strained cells' levels (r2SCAN, without spin-orbit coupling) run on K8As2Te (space group R-3m), temperature: 600, bands: hse06, carriers: electrons, doping: 19 finished: electrons' deformation potential = 0.4 eV
strained cells' levels (r2SCAN, without spin-orbit coupling) run on MgBe₂Te₃ (space group Cc) finished: electrons' deformation potential = 1.6 eV
strained cells' levels (r2SCAN, without spin-orbit coupling) run on ordered Mg₀.₂₅Cd₀.₂₅Zn₀.₅Te (space group I4̄), temperature: 900, bands: hse06, carriers: electrons, doping: 19 finished: electrons' deformation potential = 5.6 eV
strained cells' levels (r2SCAN, without spin-orbit coupling) run on stannite Cu₂ZnGeS₄, temperature: 300, bands: hse06, carriers: electrons, doping: 19 finished: electrons' deformation potential = 6.3 eV
strained cells' levels (r2SCAN, without spin-orbit coupling) run on sulvanite Cu₃NbTe₄ finished: electrons' deformation potential = 1.9 eV
strained cells' levels (r2SCAN, without spin-orbit coupling) run on Sc2UO6 (space group P42/mnm) finished: electrons' deformation potential = 0.8 eV
strained cells' levels (r2SCAN, without spin-orbit coupling) run on LiBiPd2O4 (space group P4/nmm) finished: electrons' deformation potential = 0.3 eV
strained cells' levels (r2SCAN, without spin-orbit coupling) run on CdZn4Se4S (space group Imm2) finished: electrons' deformation potential = 5.8 eV
strained cells' levels (r2SCAN, without spin-orbit coupling) run on zinc-blende ZnS (space group F4̄3m), temperature: 600, bands: hse06, carriers: electrons, doping: 19 finished: electrons' deformation potential = 6.9 eV
strained cells' levels (r2SCAN, without spin-orbit coupling) run on CuBeGaSe₃ (space group Cm) finished: electrons' deformation potential = 6.0 eV
strained cells' levels (r2SCAN, without spin-orbit coupling) run on Mg₂ZnSeS₂ (space group Cmc2₁) finished: electrons' deformation potential = 4.4 eV
strained cells' levels (r2SCAN, without spin-orbit coupling) run on Mg2ZnSe2S (space group Cmc21) finished: electrons' deformation potential = 4.4 eV
strained cells' levels (r2SCAN, without spin-orbit coupling) run on Ba₂ZnAs₂ (space group Ibam) finished: electrons' deformation potential = 2.3 eV
strained cells' levels (r2SCAN, without spin-orbit coupling) run on LiAlSi (space group F4̄3m) finished: electrons' deformation potential = 2.8 eV
strained cells' levels (r2SCAN, without spin-orbit coupling) run on Cd₃Se₂S (space group Cmc2₁) finished: electrons' deformation potential = 4.2 eV
strained cells' levels (r2SCAN, without spin-orbit coupling) run on ZnSiAsP (space group I2₁2₁2₁) finished: electrons' deformation potential = 1.8 eV
strained cells' levels (r2SCAN, without spin-orbit coupling) run on BaP₂ (space group P2₁/c) finished: electrons' deformation potential = 2.7 eV
strained cells' levels (r2SCAN, without spin-orbit coupling) run on CaAl₂Sb₂O₇ (space group R32) finished: electrons' deformation potential = 2.8 eV
strained cells' levels (r2SCAN, without spin-orbit coupling) run on BaCuScS3 (space group Cmcm) finished: electrons' deformation potential = 1.5 eV
strained cells' levels (r2SCAN, without spin-orbit coupling) run on Ba₂SnTe₃ (space group C2/c) finished: electrons' deformation potential = 2.7 eV
strained cells' levels (r2SCAN, without spin-orbit coupling) run on ReTeSe (space group F4̄3m) finished: electrons' deformation potential = 1.7 eV
strained cells' levels (r2SCAN, without spin-orbit coupling) run on ordered Mg₀.₅Cd₀.₅Se (space group Pna2₁), temperature: 900, bands: hse06, carriers: electrons, doping: 19 finished: electrons' deformation potential = 3.4 eV
strained cells' levels (r2SCAN, without spin-orbit coupling) run on Ge₃P₄ (space group P4̄3m) finished: electrons' deformation potential = 2.4 eV
strained cells' levels (r2SCAN, without spin-orbit coupling) run on MgSnAsP (space group I2₁2₁2₁) finished: electrons' deformation potential = 4.3 eV